Computed values

| Compound | Space group | System | Theory | m$_{e}$* [m_e] |
|---|---|---|---|---|
| ZnCdTe$_{2}$ | Pna2$_{1}$ | uniaxially strained by -1.2% along [001] | BLYP+D3(BJ) | 0.07 |
| Mg$_{2}$C$_{3}$ (magnesium sesquicarbide) | Pnnm | under an applied pressure of 3 GPa | r2SCAN+rVV10 | 0.46 |
| ZnCu$_{2}$Cl$_{4}$ | I-42m | - | r2SCAN | 0.35 |
| GaAlLi$_{2}$Te$_{4}$ | Pc | - | GAM | 0.30 |
| MgZnS2 | Pmc21 | - | MS2 | 0.24 |
| Sc$_{2}$Si$_{4}$O$_{11}$ | P-1 | - | LDA | 1.87 |
| SbVO$_{4}$ | I4$_{1}$/a | - | PBEsol | 0.83 |
| Pb$_{3}$Mg$_{2}$S$_{3}$Se$_{2}$ | R-3m | - | PBEsol | 0.27 |